First-principles data

- Ti4Mo [P21/m], (010) surface, 8.7 Å film: r2SCAN+SOC electronic DOS in a window of about ±0.2 eV centered on the Fermi energy 1.313 states/eV per atom
- In3 Sc1 Zr2(100) slab [Cmmm], 6.6 Å film: HSE12+SOC electronic DOS in a window of about ±0.2 eV centered on the Fermi energy 0.679 states/eV per atom
- Al3 Cu1 Ga2 Y3(10-10) slab [P-62m], 6.0 Å film: r2SCAN electronic DOS in a window of about ±0.2 eV centered on the Fermi energy 0.775 states/eV per atom
- Ni3Te2Se4 [C2/m], (110) surface, 3.6 Å film: HSEsol (remark: doubtful: the k-mesh, or the interpolation on it, may be too coarse) electronic DOS in a window of about ±0.2 eV centered on the Fermi energy 0.235 states/eV per atom
- N4 Nb2 W1 Zr1(11-20) slab [P3m1], 5.9 Å film: r2SCAN electronic DOS in a window of about ±0.2 eV centered on the Fermi energy 0.511 states/eV per atom
- Ba4Sr2Ca3 [C2/m]: r2SCAN electronic DOS in a window of about ±0.2 eV centered on the Fermi energy 1.506 states/eV per atom
- Fe6Co [R-3m]: PBEsol electronic DOS in a window of about ±0.2 eV centered on the Fermi energy 0.848 states/eV per atom, spin polarisation near the Fermi level 36.45 %, isotropic shear modulus μ (Hill approximation) 99.25 GPa, E_VRH 257.0 GPa, elastic stiffness c11 357.9 GPa, elastic stiffness c12 146.9 GPa
- NbVMn2, (110) film, about 10 Å thick, with Co for the outermost Mn: r2SCAN electronic DOS in a window of about ±0.2 eV centered on the Fermi energy 0.571 states/eV per atom
- Nb2CSi [P63/mmc]: PBEsol electronic DOS in a window of about ±0.2 eV centered on the Fermi energy 0.361 states/eV per atom, isotropic shear modulus μ (Hill approximation) 118.0 GPa, E_VRH 300.7 GPa, elastic stiffness c11 324.9 GPa, elastic stiffness c12 139.7 GPa, elastic stiffness c13 184.6 GPa
- Mg2Si [P4/nmm], (100) surface, 8.3 Å film: r2SCAN electronic DOS in a window of about ±0.2 eV centered on the Fermi energy 0.154 states/eV per atom
- hexagonal TaB₂(10-11) slab, 16.6 Å film: v2-sregTM electronic DOS in a window of about ±0.2 eV centered on the Fermi energy 0.265 states/eV per atom
- Ag2 Cu3 [R-3m]: PBEsol electronic DOS in a window of about ±0.2 eV centered on the Fermi energy 0.291 states/eV per atom
- Cu1 Ru4 Zr5(101) slab [P4/mmm], 12.6 Å film: HSE06 electronic DOS in a window of about ±0.2 eV centered on the Fermi energy 0.465 states/eV per atom
- Ag4 Cu1(0001) slab [R-3m], 11.4 Å film: PBEsol electronic DOS in a window of about ±0.2 eV centered on the Fermi energy 0.280 states/eV per atom
- Ru1 Ta5(100) slab [C2/m], 9.7 Å film: r2SCAN electronic DOS in a window of about ±0.2 eV centered on the Fermi energy 0.900 states/eV per atom
- Al1 Mn1 Te4 [P2/m]: mBEEF electronic DOS in a window of about ±0.2 eV centered on the Fermi energy 0.452 states/eV per atom, spin polarisation near the Fermi level 21.34 %, largest local spin magnetic moment μ_spin 3.555 μ_B